{"formula": "KAuBrI", "sg": "R3m, #160", "case": "P = 1.5 GPa", "xc": "PBE", "mean atomic volume [Å^3/atom]": 32.7}
{"formula": "ZrW2MoN4", "sg": "P3m1", "case": "+1% uniaxial strain along [11-20]", "xc": "PET-OMAD-S (machine-learned potential)", "mean atomic volume [Å^3/atom]": 10.4}